Calculated properties

compound	symmetry	method	mixing energy relative to Cd4AsSe2I and Mg4AsSe2I in the I-4 structure [meV per atom]	direction-averaged hole mass mh (harmonic mean) [m_0]
Mg2Cd2AsSe2I	P1	DFT (PBEsol)	-4.665	0.389